Simulation summary

When CdAg<sub>3</sub> (space group No. 194) (+0.75% equibiaxial strain in (0001)) is calculated with DFT-r2SCAN, the DOS near E<sub>F</sub> (about ±0.2 eV) is 0.249 states/eV per atom, the E<sub>strained</sub> − E<sub>unstrained</sub> is 0.514 meV atom⁻¹ and the mean in-plane stress (negative in compression) is 0.923 GPa.
When Hf<sub>2</sub>Re<sub>3</sub>Fe (space group No. 166) is calculated with MACE-MPA-0 (machine-learned potential), the bulk modulus is 235 GPa.
When Ta<sub>3</sub>VIr<sub>2</sub> (space group No. 42) is calculated with r2SCAN+rVV10, the cell volume per atom is 16.6 Å^3/atom.
We ran HSE12s on tellurium (Te) (space group No. 76) and found that its theoretical VBM–CBM gap is 0.53 eV. As measured, Te (phase not stated) has a band gap of 0.32 eV (linear extrapolation to 0 K, conductivity and Hall effect).
When Y2Pt4CdGa (space group P-3m1) is calculated with DFT-r2SCAN, the DOS near E<sub>F</sub> (about ±0.2 eV) is 0.412 states/eV per atom.
We ran HSEsol on VPt<sub>3</sub> (space group No. 59) (in the unit cell of NbPt<sub>3</sub>) and found that its theoretical VBM–CBM gap is 0.00 eV.
We ran DFT-HSE06 on TaRuFeIn (space group No. 216) and found that its theoretical VBM–CBM gap is 1.16 eV.
We ran PET-OMat-S+D3(BJ) (machine-learned potential) on zirconium trisulfide (ZrS<sub>3</sub>) (space group No. 11) (uniaxial [001] strain of -1.5%) and found that its cell volume per atom is 19.9 Å^3/atom.
We ran DFT-PBEsol on NaAu<sub>3</sub>ZrTe<sub>4</sub> (space group No. 111) (-2.4% equibiaxial strain in (100)) and found that its E<sub>strained</sub> − E<sub>unstrained</sub> is 7.229 meV atom⁻¹ and its mean in-plane stress (negative in compression) is -1.630 GPa.
When a sheet of Sn4Se3Te (on the lattice of Ge4Se3Te) is calculated with HSEsol (remark: doubtful: the cells may differ in a second way, such as a distortion that only some of them made, so their differences needn't come from the stated change), the VBM depth below vacuum is 3.82 eV.
We ran DFT-PBEsol on nickeline (NiAs) (space group P63/mmc) and found that its DOS near E<sub>F</sub> (about ±0.2 eV) is 0.564 states/eV per atom and its mean carrier speed at the Fermi energy is 5.485 10⁵ m/s.
We ran DFT-PBEsol on ordered Zr<sub>0.75</sub>Ti<sub>0.25</sub>O<sub>2</sub> (space group No. 215) (-2.4% equibiaxial strain in (001)) and found that its theoretical VBM–CBM gap is 3.36 eV.
When calcium stannate (CaSnO<sub>3</sub>) (space group No. 140) is calculated with revTPSS (remark: doubtful: it includes the strain energy of another functional's geometry), the E<sub>form</sub> is -2.32 eV per atom.
When CdInGaGeN<sub>4</sub> (space group No. 82) (-3% [100] uniaxial strain, lateral dimensions fixed) is calculated with LAK, the direction-averaged hole mass m<sub>h</sub> (harmonic mean) is 0.402 m₀.
We ran DFT-PBEsol on Ti<sub>5</sub>Pb<sub>3</sub> (space group No. 193) and found that its cell volume per atom is 19.5 Å^3/atom.
We ran DFT-PBEsol on Sc<sub>2</sub>ZrNiCu<sub>2</sub>Ga<sub>3</sub> (space group No. 44) and found that its cell volume per atom is 15.6 Å^3/atom.
We ran SCAN on Mg2SnTe3 (space group P-3m1) (remark: doubtful: it includes the strain energy of another functional's geometry) and found that its E<sub>form</sub> is -0.65 eV per atom.
We ran LAK on Lu2NiIrAl4 (space group Amm2) and found that its theoretical VBM–CBM gap is 0.00 eV.
We ran DFT-PBEsol on CrVO4 (space group Cmmm) and found that its E<sub>form</sub> is -2.25 eV per atom.
We ran vdW-DF3-opt1 on Ti6In2N (space group P4/mmm) (remark: doubtful: it includes the strain energy of another functional's geometry) and found that its E<sub>form</sub> is -0.62 eV per atom.
We ran SOGGA11 on Mo<sub>4</sub>NbN<sub>4</sub> (space group No. 87) and found that its DOS near E<sub>F</sub> (about ±0.2 eV) is 0.383 states/eV per atom.
When Co4Ag3 (space group I4/mmm) is calculated with DFT-PBEsol, the lowest optical-branch frequency at the BZ center (negative for an imaginary mode) is 66.00 cm⁻¹.
When CoPd<sub>5</sub>C<sub>2</sub> (space group No. 5) is calculated with r2SCAN+rVV10, the cell volume per atom is 12.3 Å^3/atom.
When Pt<sub>2</sub>Al<sub>3</sub> (space group No. 164) is calculated with PET-OMat-S (machine-learned potential), the lowest optical-branch frequency at the BZ center (negative for an imaginary mode) is 105.3 cm⁻¹.
We ran DFT-r2SCAN on C12H14N4O6Hg (space group P-1) (on the lattice of C12H14N4O6Zn) and found that its electron effective mass m* is 1.78 m₀.
When Nb3ZrBi2P2 (space group P3m1) is calculated with PET-OMat-S (machine-learned potential) (remark: without LO-TO splitting), the ω<sub>max</sub>(Γ) is 402 cm⁻¹.
We ran HSE12 on ordered Hg<sub>0.2</sub>Mg<sub>0.8</sub>S (space group No. 82) and found that its theoretical VBM–CBM gap is 3.78 eV.
We ran DFT-r2SCAN on BaCaNH (space group No. 186) and found that its threshold energy for strong absorption (10 per micrometer) is 2.394 eV, its reflectivity at 589 nm is 24.43 %, its n at 589 nm is 2.954, its extinction coefficient at 589 nm is 0.042, its n at 193 nm is 1.548 and its extinction coefficient at 193 nm is 1.248.
When CsKTeSe (space group No. 156) is calculated with PET-OMat-S (machine-learned potential), the isotropic shear modulus μ (Hill approximation) is 5.81 GPa, the polycrystalline Young's modulus (Hill) is 14.91 GPa, the C11 is 21.12 GPa, the C12 is 11.05 GPa, the C13 is 6.37 GPa and the C33 is 16.20 GPa.
When chalcopyrite copper indium telluride (-1% equibiaxial strain in (001)) is calculated with DFT-PBEsol, the E<sub>strained</sub> − E<sub>unstrained</sub> is 1.192 meV atom⁻¹ and the mean in-plane stress (negative in compression) is -0.616 GPa.
When MnCrP<sub>2</sub> (space group No. 194) (in the unit cell of MnWP<sub>2</sub>) is calculated with DFT-PBEsol, the bulk modulus is 104 GPa.
When MgZrNi<sub>4</sub> (space group No. 216) is calculated with DFT-HSE06, the bulk modulus is 162 GPa.